Simulation summary

Task: estimate the r²SCAN result for a Ga atom (bonded to 5 O; to 4 O without the defect; 3.64 Å from the defect) at an O vacancy holding one H (charge -1; as H on metal; the missing O was bonded to 2 Ga and 1 Zn; nearest metals Ga at 1.7 Å, Zn at 1.8 Å, Ga at 2.5 Å, Zn at 3.1 Å and Zn at 3.3 Å) in non-crystalline Ga-Zn oxide of metal composition Ga:Zn = 1:5 (remark: such values missed their lab check; a learned potential made the glass; metals trap two of the electrons, and in HSE06 such forms are almost never as stable as charge +1).
Answer: quadrupole coupling C_Q of ⁷¹Ga -26.5 MHz and field-gradient asymmetry η 0.27

Task: estimate the PBEsol with a finer k-mesh on r2SCAN+rVV10 geometries result for a shorted capacitor of wurtzite Al0.67Sc0.33N (0001) between Si-ended NiSi2(111) electrodes (8 cation planes thick, ordered alloy with zigzag chains of the rarer cation, fluorite-type NiSi2 strained to fit the film, abrupt single-domain model, polarized from bottom to top, with one N moved from the film's outermost layer into the electrode at the bottom interface, one per 83 Å², neutral cell) (remark: not checked against measurements; an electrode reconstructed; the defect is spread over several sites).
Answer: energy to move that N into the electrode 2.50 eV

Task: estimate the r2SCAN-D4//ωB97X-D3(BJ) result for the gas-phase ion-pair formation e⁻ + IrO2Cl2 → IrOCl2⁺ + O⁻ + e⁻ (remark: not checked against measurements).
Answer: thermochemical threshold energy at 0 K 11.62 eV

Task: estimate the RPBE result for Ir_5 on TiN(111):NH, with NH in all sites of the next N layer (unreacted adsorbed state) (remark: the same calculation in r2SCAN+rVV10 missed its lab check; a lower flat form between the capping groups may have been missed; rests on an intact structure that is metastable against reacting with the surface; an idealized termination).
Answer: energy of the heaped or upright form less the flat-lying form -1.11 eV

Q: What does B3LYP-D4/C-PCM give for the transition state in the aqueous cleavage of the Ge-H bond of GeH(GeH3)2-H (a cluster model of germanium) by HF (4 further explicit waters, etchant at 1 mol/L, direct path with no adduct; at this point: Ge-F forms, Ge-H breaks and 5 H transfers)?
A: The Ge-H distance (bond to the leaving group) is 1.812 Å, the magnitude of the imaginary frequency is 1098 cm-1, the Ge-F distance (forming bond) is 2.077 Å and the angle between the forming bond and the bond to the leaving group is 176 degrees.

Q: What does rev-vdW-DF2 give for SiBr on Si-terminated hexagonal MoSi2(10-11)?
A: The net Bader charge on the adsorbate is -0.12 e, the work function change on adsorption (one adsorbate per 1.07 nm²) is 0.04 eV and the highest harmonic wavenumber of the adsorbate is 437 cm-1.

Task: estimate the HSE06-D3//r2SCAN+rVV10 result for EtOH adsorbed on fluorinated rutile SnO2(110), with 4.7 terminal F and 4.7 bridging F per nm² (undissociated, 0.78 molecules/nm²) (remark: not checked against measurements; depends on the slab's thickness).
Answer: adsorption energy (negative if bound) -0.82 eV

Q: What does B3LYP-D4/C-PCM give for the first intermediate in the aqueous cleavage of the Si-O bond of Si(OH)3-OSiH3 (a cluster model of SiO2) by water (helped by H3PO4) (3 further explicit waters, etchant at 1 mol/L, associative path; at this point: adduct)?
A: The Si-O distance (bond to the leaving group) is 1.709 Å.